amorphous InGaZnO₄ with a low mass density of 4.75 g cm⁻³, O atom (bonded to 3 In; 3.40 Å from the defect) at interstitial H (charge -1; as a hydroxyl; nearest metals In at 2.5 Å, Zn at 2.5 Å, In at 2.8 Å, Ga at 2.9 Å and In at 3.0 Å) by DFT-r2SCAN (remark: such values missed their lab check; a learned potential made the glass; metals trap two of the electrons, and in HSE06 such forms are almost never as stable as charge +1) -> ¹⁷O quadrupolar coupling constant C_Q 5.45 MHz, η (EFG) 0.58